Computed values

At the GFN1-xTB (tight binding) level, SiGe (P-6m2) (+2.4% biaxial strain in the (10-10) plane, other dimensions held) (remark: doubtful: the gap is so narrow that the bands may be crossed or inverted) shows a calculated lowest direct bandgap of 0.246 eV. According to PBE, rhombohedral ordered Sn0.5Ge0.25Si0.25 (No. 160) has an average volume per atom of 29.3 Å^3/atom.